Calculated properties

r²SCAN+rVV10 predicts that atomic Br adsorbed on Si(100)-(2×1), with one Cl on each dimer atom (adsorbate density 0.85 nm^-2) (remark: a bond of the surface opens) has a shortest bond from adsorbate Br to surface Si of 2.25 Å.